First-principles data

GGA-PBEsol gives neutral Hᵢ in Mg₃AlB₈ (space group P6/mmm) (cell size N_atoms = 48) an electronic DOS in a window of about ±0.4 eV centered on the Fermi energy of 0.169 states/eV per atom.
HSE06 gives Li(Cu) (4-fold site) in Y₂Cu₃GaGe₄ (space group C222) (1/9 substitution) an electronic DOS in a window of about ±0.4 eV centered on the Fermi energy of 0.149 states/eV per atom.
TASK gives a neutral P interstitial in InGaAlP3 (space group P1) (24-atom cell) (remark: doubtful: the moment doesn't fit the electron count, so bands are partly filled on this k-mesh) a theoretical widest band gap in the vicinity of the Fermi level of 1.137 eV and a theoretical HOMO-LUMO energy gap ΔE_HL of 0.000 eV.
GGA-PBEsol predicts that neutral Mo(Pd) in Hf₃Mo₂Pd (space group Cmmm) (relative to the pure elements, supercell of 24 atoms) has a formation energy E_f of 1.8 eV.
HSE06+D3(BJ) predicts that a nanosheet of ordered Zr₀.₂₅Ti₀.₇₅Te₂ (space group R3̄m) (2-layer) has a theoretical band gap E_g of 0.0 eV.
GGA-PBEsol gives CaPd₂GeSi(100) (space group I4mm) (film thickness 6.3 Å) a surface energy per unit area of 1.2 J m-2.
MACE-MPA-0 (machine-learned potential) predicts that RbHgTlCl6 (space group P312) (remark: without LO-TO splitting) has an ω_max(Γ) of 254 1/cm.
r²SCAN predicts that Ca₃PdZn₈ (space group C2/m) has an electronic DOS in a window of about ±0.4 eV centered on the Fermi energy of 0.395 states/eV per atom.
r²SCAN predicts that Si(N) (site 3 of 4) in Sc₅GaN₆ (space group P4/mmm) (Si doping level: 8.33%) has a unit cell dimension a of 3.276 Å, a c-axis length of 13.47 Å, a ⟨d_NN⟩ (dopant site, 6-fold coordination) of 2.392 Å and a ΔV/V (per-atom volumes) of 7.695 %.
r2SCAN+D3(BJ)-ATM gives neutral V(Se) (next to 1 Pt and 2 Sn) in a sheet of TiSn₂Pt₂Se₁₀ (cell size N_atoms = 30) an E_vac − E_F of 5.2 eV.
r²SCAN gives neutral V(Si) (next to 1 Mo, 2 Ru and 6 Zr) in Zr₃MoRu₂Si₃ (space group Cm) (cell size N_atoms = 27) an average outward relaxation of the first-neighbor shell around the defect of -0.013 Å and a displacement d_max of the most displaced host atom of 0.125 Å.
HSE06 predicts that neutral Nb(Al) in NbMo₁₁Al₄ (space group I4̄2m) (cell size N_atoms = 32) has an electronic DOS in a window of about ±0.4 eV centered on the Fermi energy of 0.365 states/eV per atom.